Calculated properties

WC predicts that Y2InGaO6 (yttrium indium gallium oxide) in P-6m2 (+2% uniaxial strain along [1-100], other dimensions held) has a theoretical smallest direct gap of 2.480 eV.
RPBE gives InAlAs2 (indium aluminum arsenide) in Amm2 a bulk modulus of 62 GPa.